Simulation summary

MACE-MPA-0 (machine-learned potential) gives Li9Sn4 (space group P6_3/mmc) (remark: without LO-TO splitting) a highest-frequency Γ mode without LO–TO splitting of 380 cm^-1.
PET-OMAD-S (machine-learned potential) gives TlInN2 (space group Cm) (remark: without LO-TO splitting) a highest-frequency Γ mode without LO–TO splitting of 543 cm^-1.